Computed values

Compound, System, Method, Remark, Result
clean W(110) surface, "(cyclopentadienyl)trimethoxohafnium adsorbed on a full inhibitor layer of aniline (bound by aniline → C6H6N* + ½ H2; 2.7 per nm²), less one molecule per cell,, supercell area of 1.48 nm²", r2SCAN+rVV10, -, shortest distance from the molecule's C to the surface's W 2.39 Å; shortest distance from the molecule's H to the surface's W 1.96 Å; height of the precursor's Hf above the undisturbed layer's top heavy atom 2.0 Å; net Bader charge of the adsorbed molecule -0.70 e
clean tungsten-terminated WC(0001), "tricarbonyl(trimethylenemethane)ruthenium adsorbed on a full inhibitor layer of aniline (bound by aniline → C6H6N* + ½ H2; 3.4 per nm²), less one molecule per cell,, supercell area of 0.88 nm²", r2SCAN+rVV10, the layer has a lower form, shortest distance from the molecule's C to the surface's W 2.25 Å; height of the precursor's Ru above the undisturbed layer's top heavy atom 0.7 Å; net Bader charge of the adsorbed molecule -1.71 e